Simulation summary

Q: What does HSE give for tetragonal ordered AlP0.5As0.5 (space group #115) (1 GPa)?
A: The calculated electronic band gap is 1.91 eV.

Task: estimate the MS1 result for tetragonal Al2ZrGe (space group #139).
Answer: calculated electronic band gap 0.00 eV